DFT results

HSE06 on r2SCAN+rVV10 geometries predicts that wurtzite Ga₀.₇₅Sc₀.₂₅N containing 16.7 at.% boron relative to total cations (zero external stress, single Ga₂₈Sc₁₂B₈N₄₈ SQS cell, concerted ferroelectric switching via layered hexagonal geometry) has a calculated energy gap (at the transition state) of 3.0 eV.
GGA-PBEsol predicts that O-deficient Sn-doped monoclinic HfO₂ (P21/c), 6.25% of cations replaced by Sn and 1.56% of O sites vacant without charge compensation (zero external stress, random alloy modelled by one Hf₃₀Sn₂O₆₃ SQS) (remark: not checked against measurements) has a calculated energy gap (counting any defect levels) of 2.5 eV.
r2SCAN+rVV10 gives Sn-alloyed polar Pca2₁ HfO₂ with Sn on 3.12% of cation sites (zero external stress, random alloy modelled by one Hf₃₁SnO₆₄ SQS) (remark: not checked against measurements) a calculated energy gap (counting any defect levels) of 4.5 eV.
GGA-PBEsol predicts that AlN:Zn,O (layered hexagonal, planarity enforced, Zn = 8.33% of cations, O = 8.33% of anions) (zero external stress, random alloy modelled by one Al₄₄Zn₄N₄₄O₄ SQS) (remark: the same calculation in HSE06 missed its lab check) has a calculated energy gap (counting any defect levels) of 2.9 eV.
HSE06 on r2SCAN+rVV10 geometries predicts that the (31-40)-plane 180° domain wall of wz-MgTe (IDB* structure, kink-kink separation 3.5 cells, kink-mediated wall motion using the existing kinks) (remark: not checked against measurements; small changes of the gap are unreliable) has a calculated energy gap (of a single domain, on the supercell's k-mesh) of 3.3 eV, a calculated energy gap (with the walls, on the supercell's k-mesh) of 3.3 eV, a valence band maximum relative to that of a single domain of 0.06 eV and a conduction band edge relative to a single domain's of 0.02 eV.
r2SCAN+rVV10 predicts that layered hexagonal phase of Al₀.₈₃Sc₀.₁₇N with an indium cation fraction of 4.17%, constrained to stay flat (zero external stress, random alloy modelled by one Al₃₈Sc₈In₂N₄₈ SQS) (remark: the same calculation in HSE06 missed its lab check) has a calculated energy gap (counting any defect levels) of 2.6 eV.
GGA-PBEsol gives monoclinic Hf₀.₅Zr₀.₅O₂, space group P21/c, doped with barium (6.25% of cation sites) and containing 3.12% compensating oxygen vacancies (polar-phase (001) in-plane lattice, ε∥ = -2%, this phase in its lowest-energy epitaxial orientation, single quasirandom Hf₁₅Zr₁₅Ba₂O₆₂ supercell) (remark: not checked against measurements) a calculated energy gap (counting any defect levels) of 3.8 eV.
HSE06 on r2SCAN+rVV10 geometries gives w-AlN with 6.25% O on the anion sublattice and 2.08% compensating vacancies on the cation sublattice ((0001)-oriented film, +3% biaxial strain, Al₄₇N₄₅O₃ supercell) (remark: this method missed its lab check) a calculated energy gap (counting any defect levels) of 4.3 eV.
r²SCAN predicts that barium-doped Hf₀.₅Zr₀.₅O₂ in the polar Pca2_1 phase, Ba on 3.12% of cation sites with compensating V_O on 1.56% of O sites ((111) epitaxial film, +1% biaxial strain, alloy modeled by one Zr₁₆Hf₁₅BaO₆₃ SQS) (remark: not checked against measurements) has a calculated energy gap (counting any defect levels) of 4.3 eV.
HSE06 on r2SCAN+rVV10 geometries gives Ce-alloyed polar Pca2₁ Hf₀.₅Zr₀.₅O₂ with Ce on 6.25% of cation sites ((111) epitaxial film, -2% biaxial strain, alloy modeled by one Hf₁₅Zr₁₅Ce₂O₆₄ SQS) (remark: not checked against measurements) a calculated energy gap (counting any defect levels) of 4.1 eV.
r2SCAN+rVV10 gives monoclinic ZrO₂ of space group P21/c doped with Sc at a 12.5% cation-site fraction and F at a 6.25% anion-site fraction (zero external stress, random alloy modelled by one Zr₂₈Sc₄O₆₀F₄ SQS) (remark: not checked against measurements) a calculated energy gap (counting any defect levels) of 4.3 eV.
r²SCAN predicts that antipolar orthorhombic (Pbca) HfO2 with Fe on 18.8% of the cation sites and compensating vacancies on 4.69% of the O sites (stress-free, one quasi-random Hf26Fe6O61 cell) (remark: not checked against measurements) has a calculated energy gap (counting any defect levels) of 1.5 eV.